DFT results

Crystal	Space group	Method	Remark	Energy of mixing from Ba2AlBiO6 and Pb2AlBiO6 in the Fm-3m structure [meV/atom]
cubic BaPbAlBiO6	F-43m	SevenNet-l3i5 (machine-learned potential)	doubtful: the cell and its end members may not have kept one structure	5.563